Simulation summary

## amorphous InGaZnO4 of low density (5.24 g/cm³), O atom (bonded to 2 In, 1 Ga and 1 Zn; 2.65 Å from the defect) at interstitial H (charge -1; as H on metal; nearest metals Ga at 1.6 Å, Ga at 2.5 Å, In at 2.7 Å, Ga at 3.2 Å and Ga at 3.8 Å)
DFT-r2SCAN results
remark: not checked against measurements; a learned potential made the glass; usually not the lowest form at this charge; without the cell's charged background, about 0.2 eV higher per unit of positive charge; with the core hole its sign may differ
initial-state oxygen 1s core-electron binding energy minus its mean value in the film without defects: 0.12 eV
initial-state contribution to the O 1s binding energy shift, referenced to the same atom with no defect present: -0.36 eV